crystal; space group; theory; remark; formation energy per atom [eV per atom]
Mn3Ge; I4/mmm; r²SCAN-L; doubtful: it includes the strain energy of another functional's geometry; -0.2
Fe11Si5; Pm-3m; DFT (PBEsol); -; -0.4
NiCu2Pt5; R-3m; r2SCAN meta-GGA; doubtful: it includes the strain energy of another functional's geometry; 0.0
PtIrW2; Pmmm; r2SCAN meta-GGA; -; -0.2
SnIn3Ag8; R3m; DFT-LDA; doubtful: it includes the strain energy of another functional's geometry; 0.0
HfSi6C3Ge4; R3m; DFT (PBEsol); -; 0.2
AlInBSb3; Cc; r2SCAN meta-GGA; doubtful: it includes the strain energy of another functional's geometry; 0.1
C4H6O; C2/c; DFT-LDA; -; -0.3